compound  space group  case  functional  bond distance r_Pt–Al (bond with the largest elongation, ε_tensile = 15%) [angstrom]  bond distance r_Pt–Al (bond with the largest elongation, ε_tensile = 18%) [angstrom]  bond distance r_Pt–Al (bond with the largest elongation, ε_tensile = 21%) [angstrom]  bond distance r_Pt–Al (bond with the largest elongation, ε_tensile = 24%) [angstrom]
cubic platinum dialuminide  Fm-3m  fluorite-type structure, in uniaxial strain normal to (111), lateral lattice held  r2SCAN  2.846  2.929  3.027  3.137